First-principles data

[PBE+U] FeRhBaO₄ [Pmmn]: atomic volume = 14 Å³/atom
[GGA-PBE] TiSiO4 [Cmmm], -1% biaxial strain in the (001) plane: longest O–neighbour distance in the first coordination sphere = 1.994 Å, out-of-plane strain ε⊥ for the (001) orientation = 0.592 %
[GGA-PBEsol] Cd8S3Te5 [P3m1], +2% uniaxial strain along [0001], other dimensions held: elastic strain energy = 2.415 meV/atom, axial stress under uniaxial loading (tensile positive) = 1.488 GPa
[GGA-PBE] GeSiO4 [I-4], -2.4% biaxial strain in the (110) plane (remark: doubtful): direction-averaged hole mass mh (harmonic mean) = 4.000 m0